Simulation summary

Compound	System	Theory	Remark	Energy (enthalpy) relative to AbbA BccB stacking [meV per unit cell]	Vertical distance between the nearest atomic planes of adjacent layers [angstrom]
parallel-stacked bilayer InSe halfway between the AbbA BccB and AbbA CaaC stackings	under 4 GPa of vertical compressive stress, atomic planes lettered upward, capitals mark anions	rev-vdW-DF2	not checked against measurements; sensitive to the choice of valence shells	67.46	2.680